According to r2SCAN+rVV10, the Ti(CO3)2(10-2) surface (space group P21/c, no. 14) has an E_surf of 0.78 J/m^2.

According to r2SCAN+rVV10, the LuPt2Cu3(11-20) surface (space group P6/mmm, no. 191) has an E_surf of 1.97 J/m^2.

According to r2SCAN meta-GGA, the Zn2Te3O8(112) surface (space group C2/c, no. 15) has an E_surf of 0.44 J/m^2.

According to r2SCAN meta-GGA, the (121) surface of SrI2 (space group Pbca) has an E_surf of 0.17 J/m^2.

According to r2SCAN meta-GGA, the NbMoB(111) surface (space group Cmcm, no. 63) has an E_surf of 3.03 J/m^2.

At the r2SCAN meta-GGA level, the MgRh6SiAs3(10-10) surface (space group P-6m2, no. 187) shows an E_surf of 1.54 J/m^2.

At the r2SCAN meta-GGA level, the SmNb2N4(131) surface (space group Cmcm, no. 63) shows an E_surf of 1.37 J/m^2.

According to r2SCAN meta-GGA, the chalcopyrite CdSnP2(101) surface has an E_surf of 0.69 J/m^2.

According to r2SCAN meta-GGA, the Ba7In3O2(001) surface (space group I4/mmm, no. 139) has an E_surf of 0.25 J/m^2.

At the r2SCAN meta-GGA level, the (11-20) surface of Ag24SeS7F8 (space group R3) shows an E_surf of 0.37 J/m^2.

According to r2SCAN meta-GGA, the (32-54) surface of Rb3SnBr6 (space group R-3) has an E_surf of 0.14 J/m^2.

According to r2SCAN meta-GGA, the YCo6P4(11-21) surface (space group P-6m2, no. 187) has an E_surf of 1.74 J/m^2.

At the r2SCAN meta-GGA level, the ZrNb2Fe9(0001) surface (space group P3m1, no. 156) shows an E_surf of 2.45 J/m^2.

According to r2SCAN meta-GGA, the (01-15) surface of Ta2NbC2 (space group R-3m) has an E_surf of 2.16 J/m^2.

According to r2SCAN meta-GGA, the Ti4MoC5(10-13) surface (space group P63/mmc, no. 194) (remark: perhaps lowered by a distortion) has an E_surf of 3.11 J/m^2.

At the r2SCAN meta-GGA level, the Y7Pt3(10-10) surface (space group P63mc, no. 186) shows an E_surf of 1.06 J/m^2.

At the r2SCAN meta-GGA level, the (010) surface of NiGeSb (space group P21/c) (no spin) shows an E_surf of 0.89 J/m^2.

According to r2SCAN+rVV10, the Si2BAs(100) surface (space group I-42d, no. 122) has an E_surf of 1.74 J/m^2.

At the r2SCAN meta-GGA level, the Al4Si(231) surface (space group I4/m, no. 87) shows an E_surf of 0.88 J/m^2.

According to r2SCAN meta-GGA, the CuMg2InS4(010) surface (space group Pmn21, no. 31) has an E_surf of 0.56 J/m^2.

According to r2SCAN meta-GGA, the LiAg5Cd4(122) surface (space group P-1, no. 2) has an E_surf of 0.76 J/m^2.

According to r2SCAN meta-GGA, the (310) surface of Zr2Zn2In (space group P4/mbm) has an E_surf of 1.53 J/m^2.

According to r2SCAN meta-GGA, the Sc3Se(230) surface (space group Pnma, no. 62) has an E_surf of 1.20 J/m^2.

At the r2SCAN meta-GGA level, the chalcopyrite BeSnP2(211) surface (remark: may be polar) shows an E_surf of 1.03 J/m^2.